Compound & Space group & Method & Result \\
\hline
Hg3Th & P6_3/mmc & DFT-r2SCAN & interband ε2 (3 eV) 11; interband ε2 (5 eV) 8.1 \\
SrLaSn6 & P4/mmm & DFT-r2SCAN & volume 28.0 Å³/atom \\
Ru6TaZr5 & Immm & DFT-r2SCAN & shear modulus 86.5 GPa; Young's modulus 227 GPa; Poisson ratio 0.31; density 10.1 g/cm³; hydrostatic bulk modulus 203 GPa; universal anisotropy index 0.26 \\
K2S6Tb2U & C2/m & r2SCAN+rVV10 & electron density of states mass 14 m_e; effective density of conduction states at 300 K 1.3e+21 per cm³; distance to the next conduction band of its spin 0.20 eV; hole density of states mass 22 m_e; effective density of valence states at 300 K 2.6e+21 per cm³; distance to the next valence band of its spin 0.01 eV \\